Computed values

When the (110) surface of V3O7 (space group C2) is calculated with r²SCAN (remark: perhaps lowered by a distortion), the γ_surf is 0.37 J/m2. When ZrNi2Sb (space group P6_3/mmc) is calculated with r2SCAN, quasi-harmonic to first order, the c-axis CTE at room temperature (r2SCAN) is 17.1 ppm/°C. We ran band alignment in G0W0 (on r2SCAN's bands) on a (001) slab of Zn3Mg7Cs10As10 (space group P-4m2) and found that its quasiparticle ionisation energy (IE) from G_0W_0 is 2.05 eV and its depth of the G0W0 conduction band minimum below the vacuum level at the most stable surface is 0.52 eV. When Al2PI2Br (space group I-42d) is calculated with r²SCAN, the heat of formation is -0.82 eV per atom.